compound & symmetry & case & method & calculated widest gap near the Fermi level [eV] & calculated gap between filled and empty levels [eV] \\
\hline
Mg2SnSiN4 & I-42m & P substituting for N, 12.5% P & MGGAC & 1.172 & 1.172 \\